First-principles data

Formula, Symmetry, Theory, Density [g/cm³], Mean distance to the nearest neighbour [Å], Lattice constant a [Å], Lattice constant b [Å], Lattice constant c [Å], Mean distance from the Nb site to its 6 nearest neighbours [Å]
NbGe, Immm, r2SCAN meta-GGA, 7.794, 2.580, 3.428, 5.195, 7.922, 2.691